Computed values

wurtzite GaN, Al$_{\mathrm{Ga}}$-Mn$_{\mathrm{Ga}}$, charge 0, spin 2, about Cs symmetry, nucleus: Ga with 4 N at 1.92 to 1.95 Å, 3.22 Å from the atom with the most spin, mean of 2 alike by PBEsol on HSE06 geometries -> quadrupole coupling eQVzz/h of ⁶⁹Ga 2.69 MHz, net spin on the atom (in its Voronoi cell) 0.016 electrons
monoclinic Ga$_{2}$O$_{3}$, Nb$_{\mathrm{Ga}}$ defect, charge +1, spin 1/2, on the Ga site with 6 O at a mean 2.00 Å, about Cs symmetry, nucleus: Ga with 4 O at 1.82 to 1.88 Å, 3.49 Å from the atom with the most spin, mean of 2 alike by HSE06 hybrid DFT -> quadrupole coupling eQVzz/h of ⁶⁹Ga 18.8 MHz, field-gradient asymmetry η 0.48, net spin on the atom (in its Voronoi cell) 0.001 electrons, net s spin on the atom (in its PAW sphere) 0.001 electrons
alpha-Al$_{2}$O$_{3}$, Ga$_{\mathrm{Al}}$-Zn$_{\mathrm{Al}}$, charge 0, spin 1/2, about C1 symmetry, nucleus: Ga with 6 O at 1.89 to 2.09 Å, part of the defect, 4.26 Å from the atom with the most spin by HSE06 hybrid DFT (remark: HSE06, which gave the structure, may spread the hole too far) -> quadrupole coupling eQVzz/h of ⁶⁹Ga 9.25 MHz, field-gradient asymmetry η 0.18, net spin on the atom (in its Voronoi cell) -0.001 electrons, net s spin on the atom (in its PAW sphere) -0.001 electrons